DFT results

[HSE06 on r2SCAN geometries] amorphous In-Ga-Zn oxide (In:Ga:Zn = 3:1:2), Ga atom (neighbours O at 1.85, 1.91, 1.96, 1.98 and 2.00 Å; nearest metal Zn at 2.95 Å; 2.64 Å from the defect) at interstitial H (charge +1; as a hydroxyl; nearest metals Zn at 2.4 Å, In at 2.5 Å, Ga at 2.6 Å, Ga at 2.9 Å and In at 2.9 Å) (remark: such values missed their lab check; a learned potential made the glass; includes a lasting rearrangement of the glass; the sign means little, as η is near 1): ⁷¹Ga quadrupole coupling C_Q (eQV_zz/h) = 8.6 MHz, asymmetry parameter η of the electric field gradient tensor = 1
[DD-PBE0 on r2SCAN+rVV10 geometries] TiO2 (anatase, 8 f.u.) with Ba on 1 of the Ti sites and F on 2 of the O sites, lowest arrangement found, stress-free, space group P-42m (remark: not checked against measurements): calculated band-gap energy = 3.6 eV
[RPBE + transition-state theory with r2SCAN vibrations] Al3Sc (space group Pm-3m, No. 221), stoichiometric crystal (remark: the same calculation in r2SCAN missed its lab check on diffusion in compounds; a lower path may exist): diffusion activation energy Q at 300 °C for net transport of entire formula units (not tracer diffusion) = 3.58 eV, common logarithm of the net-transport formula-unit diffusivity (not a tracer diffusivity) in cm²/s at 100 °C = -47.0, common logarithm of the net-transport formula-unit diffusivity (not a tracer diffusivity) in cm²/s at 300 °C = -30.1, common logarithm of the net-transport formula-unit diffusivity (not a tracer diffusivity) in cm²/s at 400 °C = -25.5
[r2SCAN+rVV10] bare Si(100), with buckled dimers (p(2×2)), etch step (*Si)2(*SiCl)SiCl → (*Si)2SiCl2 + *Si (Cl moving from its neighbour; once the site has reacted with 1 Cl2), 1.18 nm² cell (remark: the product is barely a minimum): Si-Cl distance of the newly formed bond in the product = 2.13 angstrom
[B2GP-PLYP-D3(BJ)//ωB97X-D3(BJ)] gaseous CoCp, name: (cyclopentadienyl)cobalt (remark: not checked against measurements; a structure keeps a stray imaginary mode): electron affinity E(optimized neutral) − E(optimized anion) = 0.78 eV, vertical electron detachment energy of the anion = 0.79 eV
[transition-state theory on RPBE//r2SCAN+rVV10] bare amorphous Al2O3, ligand transfer O* + NbF5 → O-NbF4* + F*, which hands F to a top Al atom (originally bonded to 3 O), 1.11 nm² cell (remark: not checked against measurements; a higher saddle may lie on the way; a ligand has nearly transferred in the adsorbed state; one patch of a glass that a learned potential made; other bonds change too): log10 k_ads→TS (s⁻¹) at 150 °C, adsorbed state as reactant = 10.1, log10 k_ads→TS (s⁻¹) at 250 °C, adsorbed state as reactant = 10.8, log10 k_ads→TS (s⁻¹) at 350 °C, adsorbed state as reactant = 11.3
[LAK on r2SCAN geometries] InGaZnO4 (amorphous, quench rate = 3 K/ps), O atom (bonded to 1 Ga and 2 Zn; 2.45 Å from the defect) at an O vacancy holding one H (charge -1; as H on metal; the missing O was bonded to 1 Ga and 3 Zn; nearest metals Zn at 2.0 Å, Ga at 2.0 Å, In at 2.1 Å, Zn at 2.8 Å and Ga at 2.9 Å) (remark: such values missed their lab check; a learned potential made the glass; metals trap two of the electrons, and in HSE06 such forms are almost never as stable as charge +1): electric quadrupole coupling constant C_Q of the O-17 nucleus = 4.34 MHz
[HSE06 hybrid DFT] zinc-blende BN, Ti_i, with the pure elements as reservoirs (remark: a lower state may be missing; a hybrid suits this metal reservoir poorly; not checked against measurements): defect formation energy E^f for a mid-gap Fermi level = 15.20 eV, most stable charge state with the Fermi level at midgap = 2 e, E_form at the VBM (q = +4) = 7.33 eV, E_form at the VBM (q = +3) = 7.95 eV, E_form at the VBM (q = +2) = 9.41 eV, E_form at the VBM (q = +1) = 12.37 eV